When rhombohedral potassium metaniobate (space group R3m) is calculated with DFT-PBE, the elastic constant C33 is 190.8 GPa, the elastic constant C44 is 24.37 GPa, the Poisson's ratio (Hill average) is 0.360, the longitudinal speed of sound in a polycrystal is 5.600 km/s, the transverse speed of sound in a polycrystal is 2.618 km/s and the elastic Debye temperature is 369.3 K.
We ran DFT-PBEsol on tetragonal BaPbHf$_2$O$_6$ (space group P4/mmm) and found that its elastic constant C33 is 357.8 GPa, its elastic constant C44 is 78.96 GPa, its Poisson's ratio (Hill average) is 0.268, its longitudinal speed of sound in a polycrystal is 5.743 km/s, its transverse speed of sound in a polycrystal is 3.231 km/s and its elastic Debye temperature is 443.1 K.
When hexagonal BaGaBO$_3$F$_2$ (space group P$\bar{6}$2c) is calculated with DFT-PBEsol, the elastic constant C33 is 88.37 GPa and the elastic constant C44 is 38.00 GPa.
Experiment gives C (diamond, Fd-3m) a Poisson's ratio of 0.07 (indenter), a Knoop hardness of 7000 kgf/mm², or 68.65 GPa (natural), a longitudinal speed of sound of 18000 m/s and a transverse speed of sound of 12.8 km/s. When lonsdaleite (carbon) is calculated with DFT-PBE, the elastic constant C33 is 1288 GPa, the elastic constant C44 is 458.6 GPa, the Poisson's ratio (Hill average) is 0.069, the Vickers hardness (empirical estimate) is 79.05 GPa, the longitudinal speed of sound in a polycrystal is 18.00 km/s and the transverse speed of sound in a polycrystal is 12.24 km/s.
As measured, Ga2O3 (C2/m) has a Debye temperature of 738 K. As measured, Ga2O3 (β, C2/m) has a Poisson's ratio of 0.295 (Voigt average from measured single-crystal stiffnesses). When rhombohedral gallium sesquioxide (Ga$_2$O$_3$) (space group R$\bar{3}$) is calculated with DFT-PBE, the elastic constant C33 is 235.9 GPa, the elastic constant C44 is 54.05 GPa, the Poisson's ratio (Hill average) is 0.289, the longitudinal speed of sound in a polycrystal is 6.694 km/s, the transverse speed of sound in a polycrystal is 3.643 km/s and the elastic Debye temperature is 551.7 K.
We ran DFT-r2SCAN on rhombohedral Mg$_2$SnSiO$_6$ (space group R3) and found that its elastic constant C33 is 279.3 GPa, its elastic constant C44 is 85.48 GPa, its Poisson's ratio (Hill average) is 0.256, its longitudinal speed of sound in a polycrystal is 8.028 km/s, its transverse speed of sound in a polycrystal is 4.600 km/s and its elastic Debye temperature is 707.4 K.
When CsSr2AsCl2 (space group P-6m2) is calculated with DFT-PBEsol, the elastic constant C33 is 51.60 GPa, the elastic constant C44 is 11.66 GPa, the Poisson's ratio (Hill average) is 0.285, the longitudinal speed of sound in a polycrystal is 3.392 km/s, the transverse speed of sound in a polycrystal is 1.861 km/s and the elastic Debye temperature is 192.2 K.
We ran GFN1-xTB (tight binding) on hexagonal TaW$_3$S$_8$ (space group P$\bar{6}$m2) and found that its elastic constant C33 is 85.90 GPa, its elastic constant C44 is 7.45 GPa and its Poisson's ratio (Hill average) is 0.292.